Calculated properties

A-gadolinia, -1.2% equibiaxial strain in (10-10); HSE; lowest zone-center optical phonon frequency (negative if imaginary) 105.6 cm⁻¹